First-principles data

compound; space group; case; functional; remark; largest on-site spin moment [Bohr magnetons]
CuFeTi2O6; R3; -; PBEsol; -; 3.602
VF4; P21/c; -; LDA; -; 1.066
MnCoF4; Cmm2; -; PBE+U; -; 4.694
Li5GaN2Te; P4/mmm; Sb substitutional on Te (Sb_Te), sublattice concentration 1/4; rSCAN; -; 0.205
CdMnSeTe; R3m; (11-20) surface, 8.7 Å film; PBE; not the ground state; 4.813
TiTaO4; Cmmm; -; PBE; -; 0.389
Pb6SSe3Te2; P3m1; In substitutional on Pb (In_Pb) (site 6 of 6), sublattice concentration 1/18; r2SCAN+rVV10; -; 0.209
FeBr3; R-3; sheet, number of layers: 2; rev-vdW-DF2; -; 3.729
Ca3MnO4; C2/m; biaxially strained by +0.5% in the (010) plane ({110} in cubic notation); PBEsol; -; 4.418
Ga3AlO6; Cm; Pb substitutional on Ga (Pb_Ga) (site 2 of 3), sublattice concentration 1/9; r2SCAN; -; 0.192
GaSi11N16; Pm; -; PBEsol; doubtful: the moment doesn't fit the electron count, so bands are partly filled on this k-mesh; 0.103
SrPbNiWO6; F-43m; -; WC; -; 1.595